- SiO2(101) (α-cristobalite, 4.9 single silanols/nm²), band of the Si-O stretch of OH bonded to Si (mixed with the motion of the slab's own bonds; bend of OH bonded to Si; the higher in wavenumber of 2 such; 5 modes per cell) at the reacting site after the step O-H* + HfCp2Cl2 → O-Hf(C5H5)2Cl* + HCl, lateral cell size 1.6 nm²: r2SCAN+rVV10 (remark: the product may have lower forms) mean length of the bonds involved in the stretch 1.621 Å, Cartesian spring constant between the bonded atoms along the internuclear axis 27.6 eV/Å², relative contribution of the named vibration to the band 58 %
- a-HfO2 with OH at 6.7 per nm², then fluorine-substituted (F for OH, 5.0 per nm²), recoil ejection of HfF from the surface, outward normal recoil on the HfF moiety as a whole, bridging ligands shared with neighbours included, surface coordination 5 Hf-O/1 F-Hf, Hf 4.36 Å down from the highest atom, 1.19 nm² surface cell, 0 K: RPBE on r2SCAN geometries (remark: not checked against measurements; a learned potential made the glass) neutral HfF removal energy at frozen geometry 17.26 eV